* SiH2F(a) → SiHF(a) + H(a) on the Si-terminated (111) face of CoSi2: RPBE//rev-vdW-DF2 activation energy from the adsorbed reactant 0.18 eV
* clean NiSi(010) surface (indexed in Pnma with b as the shortest axis), C atom (bonded to 3 H and C; 3.0 Å above the adsorbate-free surface's top heavy atom; one of 2 alike) of intact adsorbed AlEt3, surface concentration Γ = 0.89 nm⁻²: r²SCAN+rVV10 (remark: the thin slab distorts; the surface is metastable, as it has a lower form; at best metastable, as a reacted form is lower) shortest C–H bond 1.09 Å, longest C-H bond distance 1.10 Å, interatomic distance between bonded C atoms 1.53 Å
* InGaZnO4 (R3m) with Nb on 11.1% of the Ga sites (1.4×10²¹ cm⁻³), crystal with Ga and Zn in separate layers, periodic array of neutral dopants, at the undoped r2SCAN lattice, site symmetry m, no spin-orbit coupling: LAK on r²SCAN geometries (remark: not checked against measurements; another form is close in energy, and other methods may prefer it; one dopant per cell can't show mixed charge states) free-electron-to-donor ratio n/N_D 1
* amorphous indium gallium zinc oxide with an atomic ratio of In:Ga:Zn = 5:1:3, O atom (bonded to 2 In and 2 Zn; 2.99 Å from the defect) at interstitial H (charge -1; as H on metal; nearest metals In at 1.8 Å, Ga at 2.0 Å, Ga at 2.6 Å, Zn at 2.8 Å and In at 3.4 Å): r²SCAN (remark: such values missed their lab check; a learned potential made the glass; usually not the lowest form at this charge) C_Q(¹⁷O) -2.64 MHz, electric-field-gradient (EFG) asymmetry η 0.27
* InH3(CO) → InH3 + CO (gas phase): PBE0-D3(BJ)//ωB97X-D3(BJ) (remark: not checked against measurements) D_0 0.26 eV
* the gas-phase dissociation ScH2⁻ → ScH⁻ + H: ωB97M-V//ωB97X-D3(BJ) (remark: not checked against measurements; spin-contaminated) dissociation energy at 0 K 2.76 eV
* aqueous Si-O scission with OH⁻ as the etching species (Si(OH)2F-OSi(OH)3 cluster for SiO2), 6 additional explicit water molecules, 1 M etchant, associative mechanism: B3LYP-D4/C-PCM (remark: this method missed its lab check) free energy rise between the two structures that determine the ωB97M-V barrier (25 °C) 38.0 kJ mol⁻¹
* substitutional Hf at the Mo site 1.1 Å below the Si-terminated (112) surface of tetragonal MoSi2: rev-vdW-DF2 (remark: this method missed its lab check on pure metals) reaction energy ΔE for host + Hf(s) → Hf-substituted host + Mo(s) 0.38 eV, ΔE_seg (this site minus the equivalent site at 5.0 Å depth) -0.69 eV
* a-SiO2 with a surface OH coverage of 4.1 per nm², reaction [C4H10O2Si]H* + Hf(NMe2)4 → [C4H10O2Si]Hf(NMe2)3* + HNMe2 (Hf(NMe2)4 = tetrakis(dimethylamido)hafnium) at a full inhibitor layer of butyltrihydroxysilane (bound by Si(nBu)(OH)3 + H* → SiC4H11O2* + H2O; 2.8 per nm²), less one molecule per cell,, surface cell area 1.45 nm², p = 10 Pa: transition-state theory on optB88-vdW//r²SCAN+rVV10 (remark: not checked against measurements; from a constrained structure, not a true saddle; one patch of a glass that a learned potential made; the slab has a lower form; with estimated vibrations) log10 of the net rate per site in s⁻¹ at 150 °C, ignoring competing reactions 4.1, log10 of the net rate per site in s⁻¹ at 250 °C, ignoring competing reactions 4.1, log10 of the net rate per site in s⁻¹ at 350 °C, ignoring competing reactions 4.0
* Pca2₁ ZrO2 with Sc on 6.25% and Ta on 6.25% of the cation sites, zero pressure, single Zr28Sc2Ta2O64 SQS realization, uniform (no nucleation or domain walls) switching via Pbcm with through-plane O displacement past the cations: r²SCAN+rVV10 (remark: not checked against measurements) polarisation switching barrier 126.5 meV per formula unit, ΔE(reversed − initial), same dopant site occupancy 0.3 meV per formula unit, P_s = ΔP/2 along the c axis 67.0 μC/cm2
* gas-phase dissociative electron attachment e⁻ + Rh(hfac) → Rh⁻ + hfac, hfac: hexafluoroacetylacetonato: ωB97M-V//ωB97X-D3(BJ) (remark: not checked against measurements; a ground state's spin is unsure; an atom's spin-orbit lowering may be too small) 0 K thermochemical limit for the reaction 2.85 eV
* gas-phase dissociation AlMe2(tBu)⁻ → AlMe(tBu) + CH3⁻: ωB97M-V//ωB97X-D3(BJ) (remark: not checked against measurements; the ion is at best metastable) dissociation energy at 0 K 3.54 eV
* surface reaction cyclo[C(CH(CH3)2)CH2CH2CH(CH3)CHCH](a) → cyclo[C(CH(CH3)2)CH2CH2C(CH3)CHCH](a) + H(a) on the Ru(0001) facet: RPBE//rev-vdW-DF2 (remark: not checked against measurements) reaction energy at infinite separation of the adsorbed species 0.00 eV
* Pca2₁ ZrO2 with Ga on 6.25% and Nb on 6.25% of the cation sites, fully relaxed, one Zr28Ga2Nb2O64 SQS, lowest unconstrained polarization switching pathway found for 32 f.u.: r²SCAN+rVV10 (remark: not checked against measurements) polarisation switching barrier 15.9 meV per formula unit
* gaseous GeF4(PMe3), name: tetrafluoro(trimethylphosphine)germanium: binary-encounter-Bethe (BEB) theory on Hartree-Fock orbitals with an ωB97M-V threshold (remark: not checked against measurements) total electron impact ionisation cross-section at 12 eV 0.177 Å², total electron impact ionisation cross-section at 15 eV 0.585 Å², total electron impact ionisation cross-section at 20 eV 3.03 Å², total electron impact ionisation cross-section at 30 eV 8.52 Å², total electron impact ionisation cross-section at 50 eV 14.1 Å², total electron impact ionisation cross-section at 70 eV 16.0 Å²
* 2H-MoSe2, tin at the selenium position (SnSe): G0W0 from r²SCAN + r²SCAN+rVV10 relaxation energies (remark: not converged with the cell's size; not checked against measurements) ε(−2/−1) − E_v 0.99 eV